{"compound": "ordered Cd0.25Zn0.75S0.5Te0.5", "space_group": "P3m1, trigonal", "method": "DFT (LDA)", "remark": "doubtful: the gap is so narrow that the bands may be inverted", "directional harmonic mean hole mass ⟨1/mh*⟩⁻¹ [m₀]": 0.153}